{"compound": "wolframite-type InVO₄", "method": "HSE06", "computed band gap [eV]": 3.04}
{"compound": "Cs₃Ba(PO₄)Te", "space_group": "Pmc2₁", "method": "HSE06", "computed band gap [eV]": 3.28}
{"compound": "BaGe₄O₉", "space_group": "Pnc2", "method": "HSE06", "computed band gap [eV]": 5.12}
{"compound": "PbGa₈Ti₇O₂₈", "space_group": "P1", "method": "HSE06", "computed band gap [eV]": 4.14}
{"compound": "Lu4Cu3Ag", "space_group": "Im-3m", "method": "r²SCAN", "computed band gap [eV]": 0.00}
{"compound": "Hf3B4N", "space_group": "P63/mmc", "method": "r²SCAN", "computed band gap [eV]": 0.00}
{"compound": "TlZnB5O10", "space_group": "P21/c", "method": "HSE06", "computed band gap [eV]": 3.66}
{"compound": "TlBaBiTeO₆", "space_group": "F4̄3m", "method": "HSE06", "computed band gap [eV]": 2.47}